Formula; Symmetry; Method; Index of refraction along a at a wavelength of 589 nm; Refractive index along the b axis at 589 nm; Index of refraction for c-polarized light (589 nm)
ZnSb2O(PO4)2; P212121, #19; r2SCAN shifted to the HSE06 gap; 1.80; 1.79; 1.83